DFT results

MACE-MPA-0 (machine-learned potential) gives Cu1 Mg1 O2 (Amm2) a highest zone-centre vibration of the computed cell of 495.9 cm⁻¹. DFT (PBE) gives C substituting for N (next to 2 In and 4 Sc) in ScInN2 (P4/mmm) (1 in 16) a lattice constant a of 3.268 Å, a lattice constant c of 4.634 Å, a mean distance from the doped site to its 6 nearest neighbours of 2.310 Å and a change in volume per atom of 0.533 %. DFT (LDA) gives the (10-10) S1 Sn3 Te2 surface (P-3m1) (15.0 Å slab) an ionization energy of 4.5 eV. revTPSS predicts that S substituting for N (next to 1 Nb and 5 Ti) in N5 Nb1 Ti3 Zr1 (I4mm) (with 20% sulfur) has a density of states within about 0.4 eV of the Fermi level of 0.407 states/eV per atom. SCAN predicts that a neutral N interstitial in Al3NO3 (R-3m) (28-atom cell, from the pure elements) (remark: doubtful: it includes the strain energy of another functional's geometry) has a formation energy of 5.5 eV. DFT (PBE) predicts that neutral antisite Hf on the Nb sublattice in Hf3 N4 Nb1 (Pm-3m) (32 atoms per supercell, pure elements as reference) has a formation energy of -1.6 eV. PBE+D3(BJ) predicts that a neutral Hf vacancy defect in Hf1 Nb1 S4 (P-3m1) (24 atoms per supercell, pure elements as reference) has a formation energy of 8.5 eV. DFT (PBE) predicts that WMoS2Te2 (P3m1) has a calculated widest gap near the Fermi level of 0.464 eV and a calculated gap between filled and empty levels of 0.464 eV. hybrid DFT (HSE06) gives the (100) surface of LiAg2Br3 (Cmmm) (8.4 Å film) an ionization energy of 5.9 eV. DFT (r2SCAN) gives the (110) zinc-blende InN surface (5.3 Å slab) a mean distance to the nearest neighbour of 2.092 Å, a distance between the film's outermost nuclei of 3.627 Å and a shortest distance between two atoms of 2.063 Å. DFT (PBEsol) predicts that ordered Sn0.75Ge0.25Te0.5Se0.5 (Cm) has a formation energy of -0.3 eV/atom. DFT (PBEsol) gives the (11-20) C1 Ge1 Si2 surface (P3m1) (3.5 Å slab) an ionization energy of 4.5 eV. DFT (PBEsol) gives HfZr3C4 (Cmmm) (remark: doubtful: it includes the strain energy of another functional's geometry) a formation energy of -1.0 eV/atom. PBE0 gives BaSr2Zr2Nb2O12 (R3m) a calculated band gap of 4.3 eV. DFT (PBE) predicts that the (11-20) ordered Mg0.5Hg0.5Se0.5Te0.5 surface (R3m) (4.4 Å slab) (remark: doubtful: it includes the strain energy of another functional's geometry) has a surface energy of 0.2 J/m2. DFT (PBE) predicts that Ba2 Hf1 O9 Sr1 Ti2 (P3m1) (remark: doubtful) has a hole mass (harmonic mean over directions) of 1.249 m_e. DFT (r2SCAN) predicts that In1 Lu1 O8 Ta2 (P2) (remark: doubtful) has a hole mass (harmonic mean over directions) of 1.578 m_e. DFT (PBEsol) predicts that the (001) As2 Ba1 Ni2 surface (C2/m) (7.9 Å slab) (remark: doubtful: it includes the strain energy of another functional's geometry) has a surface energy of 0.9 J/m2. SevenNet-l3i5 (machine-learned potential) gives As substituting for Si (site 1 of 2) in Ge2Si (P3m1) (under +4.5% of biaxial strain in the (0001) plane ({111} on the underlying cubic axes), 1 in 8) a substitution energy of 0.0 eV. When GaN (P63mc) is measured, the ionisation energy is 7.5 eV (p-type; sum of electron affinity and band gap). DFT (PBE) gives the (110) beta-GaN surface (4.8 Å slab) an ionization energy of 5.6 eV. DFT (r2SCAN) predicts that the (110) N5 Ti3 V1 Zr1 surface (I4mm) (6.5 Å slab) (remark: doubtful) has a spin polarisation near the Fermi level of -8.44 %. vdW-DF gives a (111) film of Ir (about 11 Å thick, with Ru for the outermost Ir) a density of states within about 0.2 eV of the Fermi level of 1.237 states/eV per atom. SevenNet-0 (machine-learned potential) predicts that the (11-20) Al1 O3 Sc1 surface (R3c) (7.7 Å slab) has a surface energy of 1.4 J/m2. DFT (PBEsol) gives the (100) ordered Ga0.2Al0.8As surface (Imm2) (8.0 Å slab) a calculated band gap of 1.1 eV.